Calculated properties

When SnGeO4 (space group No. 22) is calculated with revTPSS, the excess enthalpy over a mechanical mixture of I41/amd SnO2 and I41/amd GeO2 is 44.71 meV atom⁻¹.